Simulation summary

* HfZrO4 in P21/m: DFT-PBE distance from hafnium to the closest atom in its first coordination shell 2.063 Å, distance from Hf to its farthest first-shell neighbor 2.068 Å